Calculated properties

According to PBEsol, TlSnF3 (Cm) has a net magnetic moment μ of 0.00 μ_B/atom.
According to r²SCAN, KIr2SbAs (P4/nmm) has a net magnetic moment μ of 0.00 μ_B/atom.
At the r2SCAN+rVV10 level, Rb2SiI6 (P6_3mc) shows a net magnetic moment μ of 0.00 μ_B/atom.
According to r²SCAN, NaBe2(BO3)F2 (C2) has a net magnetic moment μ of 0.00 μ_B/atom.
At the r²SCAN level, Li2YTl (Fm-3m) shows a net magnetic moment μ of 0.00 μ_B/atom.
At the r²SCAN level, Ru2Si (Pnma) shows a net magnetic moment μ of 0.00 μ_B/atom.
At the r²SCAN level, LuHfNbO6 (Pc) shows a net magnetic moment μ of 0.00 μ_B/atom.
According to r2SCAN+rVV10, Si2O3(OH)2 (C2) has a net magnetic moment μ of 0.00 μ_B/atom.
According to r2SCAN+U, wolframite InTaO4 has a net magnetic moment μ of 0.00 μ_B/atom.
Measurements on Sc3In (P63/mmc) find a saturation moment per atom of 0.0413 μB. At the PBE level, hexagonal Sc3In (P6_3/mmc) shows a net magnetic moment μ of 0.36 μ_B/atom.
According to r2SCAN+rVV10, Li4Cu2S3 (Cmcm) has a net magnetic moment μ of 0.00 μ_B/atom.
According to r²SCAN, Fe6ZnInH2 (P-6m2) has a net magnetic moment μ of 1.54 μ_B/atom.
At the PBE level, MnCl2 (P-3m1) shows a net magnetic moment μ of 0.83 μ_B/atom.
At the r²SCAN level, Ni2Se3S (P2/m) shows a net magnetic moment μ of 0.00 μ_B/atom.
According to r²SCAN, KLaTc2O6 (Cmcm) has a net magnetic moment μ of 0.00 μ_B/atom.
At the r2SCAN+rVV10 level, Be11SiB2C4 (P-4m2) shows a net magnetic moment μ of 0.00 μ_B/atom.
According to r²SCAN, Hf2Ni2Sn (Pm) has a net magnetic moment μ of 0.00 μ_B/atom.
According to r²SCAN, CsAuF3 (I4/mmm) has a net magnetic moment μ of 0.00 μ_B/atom.
At the PBE level, cubic K2SiF6 (Fm-3m) shows a net magnetic moment μ of 0.00 μ_B/atom.
According to r²SCAN, Ho3Os4Ge13 (Pm-3n) (remark: 4f moments left out) has a net magnetic moment μ of 0.00 μ_B/atom.
At the r²SCAN level, ordered LiGe0.5Si0.5 (P4/mmm) shows a net magnetic moment μ of 0.00 μ_B/atom.
At the PBE level, Cs2BaSn4 (P2_1/m) shows a net magnetic moment μ of 0.00 μ_B/atom.
At the r2SCAN+rVV10 level, TlCu4Se3 (P4/mmm) shows a net magnetic moment μ of 0.00 μ_B/atom.
At the r2SCAN+U level, Ba3Fe4MoO12 (C2) shows a net magnetic moment μ of 0.00 μ_B/atom.